Simulation summary

| Crystal | Symmetry | Case | Functional | Remark | Result |
|---|---|---|---|---|---|
| NaSe2 | I-42d | S substituting for Se (4-fold site), 1 in 32 | r2SCAN meta-GGA | - | lattice constant a 10.25 Å; lattice constant c 12.10 Å; mean distance from the doped site to its nearest neighbour 2.224 Å; change in volume per atom -0.480 % |
| InSiS3 | C2/m | sheet, 1 layer | PBEsol+D3(BJ) | - | ionization potential 5.6 eV |
| ordered Zr₀.₇₅Ti₀.₂₅O₂ | Immm, No. 71 | - | DFT (PBEsol) | - | density 5.129 g/cm³; mean distance to the nearest neighbour 2.016 Å; lattice constant a 6.345 Å; lattice constant b 6.771 Å; lattice constant c 6.776 Å; mean distance from Zr to its 6 nearest neighbours 2.092 Å |
| ordered Ba₀.₂₅Ca₀.₇₅Se(110) surface | P4/mmm, No. 123 | 6.1 Å film | rev-vdW-DF2 | doubtful: it includes the strain energy of another functional's geometry | surface energy 0.4 J/m2 |
| BeAg₂I₄(101) surface | I4̄2m, No. 121 | 16.7 Å film | r2SCAN meta-GGA | - | electron affinity 3.2 eV |
| MnCoNiSe₃ | P2₁/m, No. 11 | nanosheet, 2 layers | r2SCAN meta-GGA | doubtful | work function 5.2 eV |
| ordered Ga₀.₆Al₀.₄As₀.₂P₀.₆Sb₀.₂ | C2, No. 5 | - | HSE06 hybrid DFT | - | energy of mixing from Ga3Al2P4Sb and Ga3Al2As4Sb in the Imm2 structure 2.737 meV/atom |
| MgAsP | Pna2₁, No. 33 | - | MACE-MPA-0 (machine-learned potential) | - | bulk modulus 56 GPa |
| Nb5GaSn2 | C2/c | (001) surface, 11.5 Å film | rev-vdW-DF2 | doubtful: it includes the strain energy of another functional's geometry | surface energy 1.9 J/m2 |
| 2H-vanadium(IV) selenide | - | nanosheet, 1 layer | rVV10 | - | mean distance to the nearest neighbour 2.531 Å; height between the outermost atoms 3.229 Å; lattice constant a 3.376 Å |
| Fe₂Co₄CGe₂ | - | (101)-oriented slab, about 12 Å thick ({111} on the underlying cubic axes), with Ir for the outermost Co | r2SCAN meta-GGA | doubtful | work function 4.5 eV |
| YbBO3 | R-3c | neutral B vacancy, 40-atom cell | TASK | 4f levels left out; 4f moments left out | calculated widest gap near the Fermi level 5.758 eV; calculated gap between filled and empty levels 0.743 eV |
| PtCu | Pmc2₁, No. 26 | Al substitutional on Pt (Al_Pt) (next to 9 Cu and 3 Pt), 1 in 12 | r2SCAN meta-GGA | - | substitution energy -1.3 eV |
| GaSiO₃(112̄0) surface | P3̄1m, No. 162 | 4.7 Å film | HSEsol | doubtful: the cells may differ in a second way, such as a distortion that only some of them made, so their differences needn't come from the stated change | calculated smallest direct gap 4.745 eV |
| RuPt(112̄0) surface | R3̄m, No. 166 | 6.8 Å film | MS-PBEl | doubtful: it includes the strain energy of another functional's geometry | surface energy 2.6 J/m2 |
| Ca₂IrRh₃ | R3̄m, No. 166 | Mn substitutional on Ir (Mn_Ir), 1 in 4 | DFT (PBEsol) | - | density of states within about 0.4 eV of the Fermi level 0.955 states/eV per atom; spin polarisation near the Fermi level 0.52 %; net spin moment of the cell 4.607 μB; largest spin moment on one atom 3.362 μB |
| Au₅Ag₂ | P1̄, No. 2 | neutral Au antisite on the Ag site (Au_Ag), 28-atom cell | DFT (PBEsol) | - | density of states within about 0.4 eV of the Fermi level 0.284 states/eV per atom |
| V2Ru | I4/mmm | neutral Ru vacancy, 27-atom cell | r2SCAN meta-GGA | - | density of states within about 0.4 eV of the Fermi level 0.808 states/eV per atom |
| TaIr2 | I41/amd | (101) surface, 7.7 Å film | r2SCAN meta-GGA | - | surface energy 3.4 J/m2 |
| SnHgS₂(112̄0) surface | P3̄m1, No. 164 | 5.4 Å film | TM | - | electron affinity 4.4 eV |
| K4In4AsP3 | P1 | - | BEEF-vdW | doubtful: it includes the strain energy of another functional's geometry | energy of mixing from KInP and KInAs in the C2/m structure 1.667 meV/atom |
| Pt₃Cu₂Al₃ | P4mm, No. 99 | neutral H at an interstitial site (Hᵢ), 32-atom cell | r2SCAN meta-GGA | - | largest shift of a host atom 0.115 Å |
| PdAu₃In₃Sn₃ | P3m1, No. 156 | neutral missing In atom (V_In) (next to 1 Au, 3 Pd and 6 Sn), 30-atom cell | r2SCAN meta-GGA | doubtful | density of states within about 0.4 eV of the Fermi level 0.365 states/eV per atom |
| KBa₂BiO₅(010) surface | Immm, No. 71 | 12.9 Å film | r²SCAN+rVV10 | - | calculated band gap 1.4 eV |